{"formula": "BaCa3Pd", "sg": "Pm-3m", "xc": "PET-OMAD-S (machine-learned potential)", "v_L (polycrystal) [km s⁻¹]": 3.606, "polycrystalline shear wave velocity [km s⁻¹]": 1.970, "θ_D from elastic constants [K]": 196.5}
{"formula": "Y₆CN₂O₃", "sg": "C2/m", "xc": "PBEsol", "v_L (polycrystal) [km s⁻¹]": 7.114, "polycrystalline shear wave velocity [km s⁻¹]": 4.274, "θ_D from elastic constants [K]": 581.6}
{"formula": "ZnCdHg2S4", "sg": "I-4", "xc": "PBEsol", "v_L (polycrystal) [km s⁻¹]": 3.827, "polycrystalline shear wave velocity [km s⁻¹]": 1.792, "θ_D from elastic constants [K]": 209.8}
{"formula": "ordered AgI₀.₂₅Cl₀.₇₅", "sg": "Pm3̄m", "xc": "vdW-DF3-opt2", "v_L (polycrystal) [km s⁻¹]": 3.220, "polycrystalline shear wave velocity [km s⁻¹]": 1.303, "θ_D from elastic constants [K]": 154.6}
{"formula": "In₂GaBP₃Sb", "sg": "Amm2", "xc": "PET-OMat-S (machine-learned potential)", "v_L (polycrystal) [km s⁻¹]": 4.829, "polycrystalline shear wave velocity [km s⁻¹]": 2.674, "θ_D from elastic constants [K]": 312.3}
{"formula": "LaAuAl", "sg": "C2/m", "xc": "PBEsol", "v_L (polycrystal) [km s⁻¹]": 3.176, "polycrystalline shear wave velocity [km s⁻¹]": 1.574, "θ_D from elastic constants [K]": 181.5}
{"formula": "Nb₆BiSb", "sg": "Pm3̄", "xc": "PBEsol", "v_L (polycrystal) [km s⁻¹]": 5.376, "polycrystalline shear wave velocity [km s⁻¹]": 2.856, "θ_D from elastic constants [K]": 360.5}
{"formula": "Ca₂AlGa₃Te₈", "sg": "Pm", "xc": "PBEsol", "v_L (polycrystal) [km s⁻¹]": 3.175, "polycrystalline shear wave velocity [km s⁻¹]": 1.815, "θ_D from elastic constants [K]": 192.8}
{"formula": "HfTaPt₁₀", "sg": "C2/m", "xc": "PBEsol", "v_L (polycrystal) [km s⁻¹]": 4.387, "polycrystalline shear wave velocity [km s⁻¹]": 2.152, "θ_D from elastic constants [K]": 288.9}
{"formula": "HfAu₄Ga", "sg": "Cmmm", "xc": "PBEsol", "v_L (polycrystal) [km s⁻¹]": 3.448, "polycrystalline shear wave velocity [km s⁻¹]": 1.338, "θ_D from elastic constants [K]": 174.7}
{"formula": "PtAlSn", "sg": "F-43m", "xc": "PET-OMat-S (machine-learned potential)", "v_L (polycrystal) [km s⁻¹]": 3.750, "polycrystalline shear wave velocity [km s⁻¹]": 1.450, "θ_D from elastic constants [K]": 179.8}
{"formula": "ZnInGaSeS₂Te", "sg": "P1", "xc": "PBEsol", "v_L (polycrystal) [km s⁻¹]": 3.694, "polycrystalline shear wave velocity [km s⁻¹]": 2.074, "θ_D from elastic constants [K]": 234.1}
{"formula": "MgScRuCu", "sg": "F4̄3m", "xc": "MACE-MPA-0 (machine-learned potential)", "v_L (polycrystal) [km s⁻¹]": 5.230, "polycrystalline shear wave velocity [km s⁻¹]": 2.563, "θ_D from elastic constants [K]": 340.2}
{"formula": "TiVC₂", "sg": "P4/mmm", "xc": "r2SCAN", "v_L (polycrystal) [km s⁻¹]": 10.33, "polycrystalline shear wave velocity [km s⁻¹]": 6.302, "θ_D from elastic constants [K]": 978.0}
{"formula": "Cr₃WCu₄Al₄", "sg": "I4mm", "xc": "PBEsol", "v_L (polycrystal) [km s⁻¹]": 6.164, "polycrystalline shear wave velocity [km s⁻¹]": 3.385, "θ_D from elastic constants [K]": 481.9}
{"formula": "ordered Ga₀.₂Al₀.₈As", "sg": "I4̄", "xc": "PBEsol", "v_L (polycrystal) [km s⁻¹]": 5.581, "polycrystalline shear wave velocity [km s⁻¹]": 3.160, "θ_D from elastic constants [K]": 368.9}
{"formula": "Y₂Sc₂SeS₃", "sg": "Pm", "xc": "PBEsol", "v_L (polycrystal) [km s⁻¹]": 6.116, "polycrystalline shear wave velocity [km s⁻¹]": 3.520, "θ_D from elastic constants [K]": 431.7}
{"formula": "B3 magnesium selenide", "case": "under 1 GPa pressure", "xc": "PET-OMAD-S (machine-learned potential)", "v_L (polycrystal) [km s⁻¹]": 4.372, "polycrystalline shear wave velocity [km s⁻¹]": 1.818, "θ_D from elastic constants [K]": 207.8}
{"formula": "Pd₃Cu₂Ag", "sg": "P3̄m1", "xc": "PBEsol", "v_L (polycrystal) [km s⁻¹]": 4.537, "polycrystalline shear wave velocity [km s⁻¹]": 1.933, "θ_D from elastic constants [K]": 270.4}
{"formula": "Y₄S₄TeSe", "sg": "C2/m", "xc": "PBEsol", "v_L (polycrystal) [km s⁻¹]": 4.541, "polycrystalline shear wave velocity [km s⁻¹]": 2.449, "θ_D from elastic constants [K]": 268.2}
{"formula": "AlGa₃N₃P", "sg": "Cm", "xc": "PET-MAD-S 1.6 (machine-learned potential)", "v_L (polycrystal) [km s⁻¹]": 7.350, "polycrystalline shear wave velocity [km s⁻¹]": 4.151, "θ_D from elastic constants [K]": 582.5}
{"formula": "TaFeIrAl", "sg": "F4̄3m", "xc": "PET-OMat-S (machine-learned potential)", "v_L (polycrystal) [km s⁻¹]": 4.750, "polycrystalline shear wave velocity [km s⁻¹]": 1.901, "θ_D from elastic constants [K]": 263.6}
{"formula": "WMnCrAl", "sg": "F4̄3m", "xc": "MACE-MPA-0 (machine-learned potential)", "v_L (polycrystal) [km s⁻¹]": 5.777, "polycrystalline shear wave velocity [km s⁻¹]": 3.057, "θ_D from elastic constants [K]": 430.3}
{"formula": "Ti₃W₂Zn", "sg": "Cmmm", "xc": "PBEsol", "v_L (polycrystal) [km s⁻¹]": 4.901, "polycrystalline shear wave velocity [km s⁻¹]": 2.414, "θ_D from elastic constants [K]": 324.8}
{"formula": "Ti2NiPd2", "sg": "Cm", "xc": "r2SCAN", "remark": "doubtful: it relaxed to a cell whose proportions differ from the given one's by over 8%", "v_L (polycrystal) [km s⁻¹]": 5.196, "polycrystalline shear wave velocity [km s⁻¹]": 2.256, "θ_D from elastic constants [K]": 311.7}
{"formula": "Cs₂NaLiTeSe", "sg": "I2₁2₁2₁", "xc": "PBEsol", "v_L (polycrystal) [km s⁻¹]": 2.675, "polycrystalline shear wave velocity [km s⁻¹]": 1.460, "θ_D from elastic constants [K]": 150.1}
{"formula": "La₄Ni₃PtSi₄", "sg": "C2", "xc": "PBEsol", "v_L (polycrystal) [km s⁻¹]": 4.609, "polycrystalline shear wave velocity [km s⁻¹]": 2.209, "θ_D from elastic constants [K]": 271.6}
{"formula": "Pt4Ni3PdSi4", "sg": "I-42m", "xc": "PBEsol", "v_L (polycrystal) [km s⁻¹]": 5.057, "polycrystalline shear wave velocity [km s⁻¹]": 2.338, "θ_D from elastic constants [K]": 333.5}
{"formula": "NiPd2Cu3P6", "sg": "R-3", "xc": "PBEsol", "v_L (polycrystal) [km s⁻¹]": 5.345, "polycrystalline shear wave velocity [km s⁻¹]": 2.212, "θ_D from elastic constants [K]": 308.2}
{"formula": "Ta₃WNi₂", "sg": "Fmm2", "xc": "PBEsol", "v_L (polycrystal) [km s⁻¹]": 5.096, "polycrystalline shear wave velocity [km s⁻¹]": 2.733, "θ_D from elastic constants [K]": 369.6}
{"formula": "AlNbO4", "sg": "Cmmm", "xc": "PBEsol", "v_L (polycrystal) [km s⁻¹]": 8.761, "polycrystalline shear wave velocity [km s⁻¹]": 4.904, "θ_D from elastic constants [K]": 746.6}
{"formula": "Nb₆PtAg", "sg": "Pm3̄", "xc": "PET-OMAD-S (machine-learned potential)", "v_L (polycrystal) [km s⁻¹]": 5.008, "polycrystalline shear wave velocity [km s⁻¹]": 2.426, "θ_D from elastic constants [K]": 315.0}